Computed values

When scandium rhodium silver boride (Sc₂Rh₅AgB₂) (space group P4/mbm) is calculated with DFT-r2SCAN, the B quadrupolar coupling magnitude is 0.474 MHz and the highest nuclear quadrupole resonance frequency of boron is 0.245 MHz.
We ran DFT-r2SCAN on intermetallic Sc₄NiZn₂Ga (space group R3̄m) and found that its Zn quadrupolar coupling magnitude is 2.07 MHz, its highest nuclear quadrupole resonance frequency of zinc is 0.621 MHz, its principal EFG component Vzz at the Ga site is -1.40 ×10²¹ V/m², its EFG asymmetry (Ga) is 0.00, its Ga quadrupolar coupling magnitude is 5.78 MHz and its highest nuclear quadrupole resonance frequency of gallium is 2.89 MHz.
When CaCrGe3 (space group P63/mmc) is calculated with DFT-r2SCAN, the Cr quadrupolar coupling magnitude is 1.02 MHz, the highest nuclear quadrupole resonance frequency of chromium is 0.512 MHz, the principal EFG component Vzz at the Ge site is 1.74 ×10²¹ V/m², the EFG asymmetry (Ge) is 0.63, the Ge quadrupolar coupling magnitude is 8.23 MHz and the highest nuclear quadrupole resonance frequency of germanium is 1.33 MHz.
We ran DFT-r2SCAN on sodium lanthanum copper phosphide (NaLaCu₂P₂) (space group P3̄m1) and found that its La quadrupolar coupling magnitude is 4.23 MHz, its highest nuclear quadrupole resonance frequency of lanthanum is 0.906 MHz, its principal EFG component Vzz at the Cu site is 10.2 ×10²¹ V/m², its EFG asymmetry (Cu) is 0.00, its Cu quadrupolar coupling magnitude is 54.4 MHz and its highest nuclear quadrupole resonance frequency of copper is 27.2 MHz.
When intermetallic Mg₂Zn₃Al (space group R3̄m) is calculated with DFT-r2SCAN, the Zn quadrupolar coupling magnitude is 2.75 MHz, the highest nuclear quadrupole resonance frequency of zinc is 0.810 MHz, the principal EFG component Vzz at the Al site is -0.29 ×10²¹ V/m², the EFG asymmetry (Al) is 0.00, the Al quadrupolar coupling magnitude is 1.03 MHz and the highest nuclear quadrupole resonance frequency of aluminum is 0.310 MHz.
When LaNi₂SbP (space group P4/nmm) is calculated with DFT-r2SCAN, the Sb quadrupolar coupling magnitude is 75.7 MHz, the highest nuclear quadrupole resonance frequency of antimony is 22.7 MHz, the principal EFG component Vzz at the P site is -4.01 ×10²¹ V/m² and the EFG asymmetry (P) is 0.00.
We ran r2SCAN+U on SrMn(PO₄)₂ (space group P1̄) and found that its Mn quadrupolar coupling magnitude is 44.3 MHz and its highest nuclear quadrupole resonance frequency of manganese is 11.9 MHz.
We ran DFT-r2SCAN on vanadium chromium platinum nitride (V₂CrPtN) (space group P4/mmm) and found that its Cr quadrupolar coupling magnitude is 14.4 MHz, its highest nuclear quadrupole resonance frequency of chromium is 7.22 MHz, its principal EFG component Vzz at the N site is 1.65 ×10²¹ V/m², its EFG asymmetry (N) is 0.00, its N quadrupolar coupling magnitude is 0.816 MHz and its highest nuclear quadrupole resonance frequency of nitrogen is 0.612 MHz.
When CsK2PuO5 (space group Immm) is calculated with r2SCAN+U, the K quadrupolar coupling magnitude is 2.98 MHz and the highest nuclear quadrupole resonance frequency of potassium is 1.55 MHz.
When Sc3PdGa2AlGe2 (space group Amm2) is calculated with DFT-r2SCAN, the Ga quadrupolar coupling magnitude is 23.0 MHz, the highest nuclear quadrupole resonance frequency of gallium is 12.0 MHz, the principal EFG component Vzz at the Al site is -2.06 ×10²¹ V/m², the EFG asymmetry (Al) is 0.29, the Al quadrupolar coupling magnitude is 7.30 MHz and the highest nuclear quadrupole resonance frequency of aluminum is 2.16 MHz.
When lanthanum actinium nickel antimonide (LaAcNi₂Sb₂) (space group P3̄m1) is calculated with DFT-r2SCAN, the Sb quadrupolar coupling magnitude is 61.0 MHz and the highest nuclear quadrupole resonance frequency of antimony is 18.3 MHz.
We ran DFT-r2SCAN on zirconium tantalum carbide (ZrTaC₂) (space group R3̄m) and found that its Ta quadrupolar coupling magnitude is 376 MHz, its highest nuclear quadrupole resonance frequency of tantalum is 80.5 MHz, its principal EFG component Vzz at the C site is -0.06 ×10²¹ V/m² and its EFG asymmetry (C) is 0.00.
When LiBe₂PH₂ (space group P2₁/m) is calculated with DFT-r2SCAN, the Be quadrupolar coupling magnitude is 0.275 MHz, the highest nuclear quadrupole resonance frequency of beryllium is 0.138 MHz, the principal EFG component Vzz at the P site is 0.36 ×10²¹ V/m² and the EFG asymmetry (P) is 0.98.
We ran DFT-r2SCAN on Zn₂OS (space group I4̄2d) and found that its O quadrupolar coupling magnitude is 1.34 MHz, its highest nuclear quadrupole resonance frequency of oxygen is 0.402 MHz, its principal EFG component Vzz at the S site is -2.70 ×10²¹ V/m², its EFG asymmetry (S) is 0.00, its S quadrupolar coupling magnitude is 4.54 MHz and its highest nuclear quadrupole resonance frequency of sulfur is 2.27 MHz.
When ScZrPt2 (space group Amm2) is calculated with DFT-r2SCAN, the Zr quadrupolar coupling magnitude is 1.91 MHz and the highest nuclear quadrupole resonance frequency of zirconium is 0.563 MHz.
We ran r2SCAN+rVV10 on K₄HBrCl₂ (space group P2/m) and found that its Br quadrupolar coupling magnitude is 11.1 MHz and its highest nuclear quadrupole resonance frequency of bromine is 5.56 MHz.